crystal & case & functional & remark & d(Hf–O) of the new bond in the product [Å] \\
\hline
OH-terminated amorphous SiO2 (4.1 OH nm⁻²) & reaction O-H* + HfCpCl3 → O-Hf(C5H5)Cl2* + HCl (HfCpCl3 = trichloro(cyclopentadienyl)hafnium), 1.45 nm² cell & r²SCAN+rVV10 & one patch of a glass that a learned potential made; the slab has a lower form & 1.92 \\